Simulation summary

## gas-phase reaction SiF$_4$ + CH$_3$CH$_2$OH → SiF$_3$OCH$_2$CH$_3$ + HF
ωB97X-D3(BJ) results
Si-F distance (reacting bond in the first reactant): 1.57 Å
Si-F Mayer bond order (reacting bond in the first reactant): 1.20
Hirshfeld charge on the Si in the first reactant: 0.69 e
H-O distance (reacting bond in the second reactant): 0.96 Å
H-O Mayer bond order (reacting bond in the second reactant): 0.98